DFT results

Q: What does BLYP give for the δ′-Ti$_{2}$N(001) surface (space group I4$_{1}$/amd, #141) (film 4.4 angstroms in thickness) (remark: doubtful: it includes the strain energy of another functional's geometry)?
A: The surface energy γ is 1.3 J/m2.

Q: What does WC give for Mg2Mo3O8 (space group P63mc) (remark: doubtful: the average over energy may be far from the value at the Fermi level itself, and can even change the other way)?
A: The electronic DOS in a window of about ±0.4 eV centered on the Fermi energy is 0.073 states/eV per atom.

Q: What does SevenNet-l3i5 (machine-learned potential) give for the PtFe(11$\bar{2}$0) surface (space group R$\bar{3}$m, #166) (film 6.7 angstroms in thickness)?
A: The surface energy γ is 1.9 J/m2.

Task: estimate the PET-OMAD-S (machine-learned potential) result for GaAlSb$_{2}$ (space group P$\bar{4}$m2, #115).
Answer: Hill shear modulus 27.84 GPa, polycrystalline Young's modulus (Hill) 69.94 GPa, alloy formation enthalpy from the F$\bar{4}$3m parent compounds GaSb and AlSb 3.818 meV atom⁻¹, ν$_{VRH}$ 0.256, polycrystalline longitudinal elastic wave velocity v$_{l}$ 4.164 km/s and polycrystalline transverse sound velocity 2.384 km/s

Q: What does PET-OMat-S (machine-learned potential) give for Ag$_{2}$Au$_{3}$Pt$_{5}$ (space group P1, #1)?
A: The bulk modulus K is 168 GPa.

Task: estimate the DFT-PBEsol result for Pb4HfZrTi2O12 (space group I4mm) (remark: doubtful).
Answer: effective mass of electrons 0.81 mₑ

Task: estimate the PET-OMAD-S+D3(BJ) (machine-learned potential) result for AgInI4 (space group P2/m) (remark: without LO-TO splitting).
Answer: highest-frequency Γ mode without LO–TO splitting 159 cm^-1

Q: What does DFT-r2SCAN give for the (11-20) surface of Hg4ZnTe5 (space group R3m) (9.1 Å film)?
A: The mean NN distance is 2.726 Å, the slab thickness between the outermost nuclei is 7.626 Å and the shortest interatomic distance d$_{min}$ is 2.599 Å.